Formula & System & Theory & Remark & Result \\
\hline
InGaZnO$_4$ with an amorphous structure & O atom (bonded to 1 In, 1 Ga and 1 Zn; 3.44 Å from the defect) at an O vacancy holding one H (charge -1; as H on metal; the missing O was bonded to 3 In; nearest metals In at 1.7 Å, In at 1.8 Å, In at 2.2 Å, Zn at 3.1 Å and In at 3.2 Å) & HSE06 on r2SCAN geometries & such values missed their lab check; a learned potential made the glass; it may ionize in a larger cell; metals trap two of the electrons, and in HSE06 such forms are almost never as stable as charge +1 & ¹⁷O QCC (C_Q) 5.02 MHz \\
gallium zinc oxide (amorphous, 1 Ga per 2 Zn) & O atom (bonded to 2 Ga and 2 Zn; 3.79 Å from the defect) at an O vacancy holding one H (charge +1; as H on metal; the missing O was bonded to 4 Zn; nearest metals Zn at 1.7 Å, Zn at 2.0 Å, Zn at 2.2 Å, Zn at 2.7 Å and Zn at 3.2 Å) & DFT (r2SCAN) & such values missed their lab check; a learned potential made the glass & ¹⁷O QCC (C_Q) -3.37 MHz; quadrupolar asymmetry 0.88 \\